First-principles data

## adsorbate-free rutile-type SnO2(110), ordered monolayer of the phosphonic acid C11H25O3P (R-PO(OH)2 → RPO3H* + H*, R = undecyl, H* on a surface anion), 3.11 molecules per nm², 2 per cell
r2SCAN+rVV10 on rev-vdW-DF2 geometries results
remark: not checked against measurements; sensitive to the slab's thickness; a proton has passed between the heads, so the equation gives their average form
ΔE_rxn per molecule (vs uncoated surface + gas, negative if favourable): -4.53 eV